As1 P1 Ru2 (Pmc21, No. 26), (010) surface plane, thickness t = 19.5 Å
functional: GGA-PBE
mean distance to the nearest neighbour: 2.305 Å
distance between the film's outermost nuclei: 18.14 Å
shortest distance between two atoms: 2.195 Å

Mo (Im-3m), (111) surface, 4.5 Å film
functional: GGA-PBEsol
mean distance to the nearest neighbour: 2.450 Å
distance between the film's outermost nuclei: 3.095 Å
shortest distance between two atoms: 2.390 Å